rev-vdW-DF2 gives SiMe3(OH) adsorbed on bare Ru(0001) (not dissociated, surface concentration 0.99E14 cm-2) a shortest O_ads–Ru_surf bond distance of 2.23 Å.